DFT results

- PtS2Cl6 (P-1), at 4 GPa: r²SCAN+D3(BJ) average volume per atom 21.4 Å^3/atom
- BaSnF6 (Fm-3m), -1.6% biaxial strain in the (001) plane: HSE06 calculated E_g^dir 8.282 eV, elastic strain energy 4.701 meV atom⁻¹, average of the two in-plane principal stresses (tension taken as positive) -2.098 GPa
- MgY2SnN4 (I-42m): N12 calculated E_gap 1.04 eV
- LuScN2 (C2/m): HISS calculated E_g^dir 1.928 eV
- AlBNAs (Amm2): r²SCAN+D3(BJ) unit-cell parameter a 3.286 Å, cell parameter along the b axis 3.967 Å, unit-cell parameter c 9.860 Å, D_calc 3.275 g/cc, avg. NN distance r_NN 1.664 Å
- Cd3STe2 (Imm2): HSE06 maximum first-shell Te–neighbour separation r_max 2.846 Å
- Na2LaBiS4 (P2/m): PBEsol mean clamped-ion dielectric constant 6.680, directionally averaged long-wavelength refractive index 2.585
- HgCdS2 (P3m1): PBEsol D_calc 6.220 g/cc, avg. NN distance r_NN 2.534 Å, unit-cell parameter a 4.150 Å, unit-cell parameter c 6.751 Å, average nearest-neighbor distance at the 4-coordinate Cd site 2.530 Å
- MgHg3RhNi (C2/m), at 8 GPa: HSE06 calculated E_gap 0.00 eV
- CdAl2SeTe3 (P1): PET-OMat-S+D3(BJ) (machine-learned potential) ΔH_f -0.48 eV atom⁻¹
- TiTa5Pt2 (P-4m2): MACE-MPA-0 (machine-learned potential) Voigt–Reuss–Hill shear modulus 99.80 GPa, VRH Young's modulus 266.2 GPa, second-order elastic constant C11 438.4 GPa, second-order elastic constant C12 174.2 GPa, second-order elastic constant C13 188.0 GPa, second-order elastic constant C33 425.3 GPa
- In3Ga5P2As6 (R3m): PBEsol average volume per atom 24.0 Å^3/atom
- GaAl2P2Sb (I-4m2), at 1 GPa: SCAN average volume per atom 22.8 Å^3/atom
- BaCaAg2Sn2 (Imm2), -2.25% biaxial strain in the (100) plane: r²SCAN average volume per atom 26.8 Å^3/atom
- LiNO2 (Imm2): HSE06 calculated E_g^dir 4.305 eV
- KSbTe2 (P4mm): SCAN calculated E_g^dir 0.246 eV
- ZrSc7Sn4 (I-42m): PBEsol compression modulus 75 GPa
- Cs3Au2Br (Immm): HSE06 calculated E_g^dir 3.282 eV
- CoNi5 (P-62m): RPA@PBEsol (remark: doubtful: it includes the strain energy of another functional's geometry) ΔH_f 0.00 eV atom⁻¹
- SnGe7C4 (P3m1): BLYP DOS within ~0.4 eV of E_F 0.171 states/eV per atom
- SrMg2SbBi (P3m1): r²SCAN unit-cell parameter a 4.766 Å, unit-cell parameter c 7.930 Å, D_calc 4.971 g/cc, avg. NN distance r_NN 3.003 Å
- Y2PdAg (P4/mmm), +2% biaxial strain in the (110) plane: LDA calculated E_gap 0.00 eV
- MgGa2HfO6 (R3): HSE06+BSE BSE refractive index at 589 nm 2.097
- Rh3AsP (I212121), +2.4% biaxial strain in the (100) plane: HSE06 average volume per atom 14.7 Å^3/atom
- rock-salt NbC (Fm-3m), +2% biaxial strain in the (110) plane: PBEsol+DMFT largest screened d-shell local moment in the paramagnetic phase 0.072 μ_B, highest instantaneous on-site magnetic moment of the d electrons 1.656 μ_B, quasiparticle mass enhancement 1/Z 1.061
- TaWMoP3 (R3): PET-OMat-S (machine-learned potential) Voigt–Reuss–Hill shear modulus 129.9 GPa, VRH Young's modulus 322.4 GPa, second-order elastic constant C11 311.0 GPa, second-order elastic constant C12 111.2 GPa, second-order elastic constant C13 153.8 GPa, second-order elastic constant C33 449.2 GPa
- Cu2AuIn2 (P3m1): r²SCAN basal-plane ρ_e-ph at room temperature 7.089 μΩ-cm, ρ_ph(300 K) along c 11.69 μΩ-cm, dimensionless electron–phonon coupling λ_el-ph 0.329, conduction-electron mean free path at room temperature 15.26 nm
- Sr2PdSe (R-3m), on the lattice of Ba2PdSe: LMBJ calculated E_gap 0.78 eV
- CdIn2SnN4 (I-42m): PET-OMat-S (machine-learned potential) (remark: without LO-TO splitting) top zone-centre optical mode 594 cm⁻¹
- Al4SiC4 (P63mc): r²SCAN (remark: doubtful: a label or description may not fit the structure that was computed) maximum first-shell Al–neighbour separation r_max 2.146 Å
- In2AlGaSbAs3 (Cm): PET-OMat-S (machine-learned potential) Voigt–Reuss–Hill shear modulus 28.21 GPa, VRH Young's modulus 71.40 GPa, ω_max(Γ) of the simulation cell 333.0 cm⁻¹, mixing energy relative to In2Al2SbAs3 and In2Ga2SbAs3 in the Cm structure 8.892 meV atom⁻¹, isotropic Poisson ratio (VRH) 0.265, theoretical Vickers hardness (H_v, empirical model) 4.260 GPa
- Sr2IrRhIn4 (Amm2): PBEsol+DMFT calculated E_gap 0.00 eV